DFT results

## tetragonal niobium titanium carbide (NbTiC2) (P4/mmm)
GGA-PBEsol results
phonon-limited resistivity at 300 K: 15.6 μΩ cm

## tetragonal Pt2CdAl intermetallic (P4/mmm), lattice parameters set to Pt2CdZn values
r²SCAN results
phonon-limited resistivity at 300 K: 5.8 μΩ cm